Simulation summary

compound; symmetry; case; functional; remark; result
YSi2NbO8; I-4; -; PBE0; -; calculated smallest direct gap 5.029 eV
cesium scandium niobium oxide CsScNb2O7; P4/mmm; -; GGA-PBE; -; calculated band gap 1.09 eV
MgAl2CGe; P3m1; +2.4% uniaxial strain along [0001], other dimensions held; WC; -; density of states within about 0.2 eV of the Fermi level 0.187 states/eV per atom
Pb2SSe; -; 2D sheet, +2% uniaxial strain in its plane, at right angles to a shortest lattice vector; GGA-PBE; -; transverse strain in the plane -0.821 %
h-BN; P63/mmc; -0.8% uniaxial strain along [1-100]; rev-vdW-DF2; -; "energy relative to the unstrained cell 1.574 meV/atom; uniaxial stress, positive in tension -6.803 GPa"
K2NaCl3; I4/mmm; -; vdW-DF-cx; -; calculated band gap 5.14 eV
HfZrSi2Se8; Pmm2; at 7.5 GPa; PET-MAD-S 1.6 (machine-learned potential); -; volume 21.3 Å³ per atom
TlGaTe2; I4/mcm; -4.5% uniaxial strain along [001]; LDA; without LO-TO splitting; top optical phonon 234 cm⁻¹
LiZnC12; P6/mmm; -; GGA-PBE; -; "lattice constant a 4.296 Å; lattice constant c 11.79 Å; density 1.907 g/cm³; mean distance to the nearest neighbour 1.700 Å; shortest distance from C to its first shell of neighbours 1.432 Å; longest distance from C to its first shell of neighbours 1.433 Å"
Rb2Cu2Cl3Br3; Cm; -; LDA; "doubtful; without LO-TO splitting"; top optical phonon 257 cm⁻¹
Sc4C3; R-3m; -; LDA; -; "shear modulus (Hill average) 41.74 GPa; Young's modulus (Hill average) 113.1 GPa; elastic constant C11 182.1 GPa; elastic constant C12 112.6 GPa; elastic constant C13 96.63 GPa; elastic constant C33 192.0 GPa"
CdMg3S3Te; P3m1; -; GLLB-SC; -; mean electron mass 0.28 electron masses
Nb-W compound NbW; Cmmm; +1.5% uniaxial strain along [010], other dimensions held; GGA-PBEsol; -; "mean distance to the nearest neighbour 2.779 Å; shortest distance from W to its first shell of neighbours 2.779 Å; longest distance from W to its first shell of neighbours 2.796 Å"
Sn2PbSi; P-4m2; -; LAK; -; volume 34.5 Å³ per atom
aluminum indium oxide AlIn3O6; R32; R3 order with 38% unlike pairs; revTPSS; doubtful: it includes the strain energy of another functional's geometry; energy relative to the R3 order with 50% unlike pairs 5.500 meV/atom
indium gallium aluminum oxide InGa2AlO6; R3; -; GGA-PBE; -; "lattice constant a 5.123 Å; lattice constant c 13.77 Å; density 6.004 g/cm³; mean distance to the nearest neighbour 1.951 Å"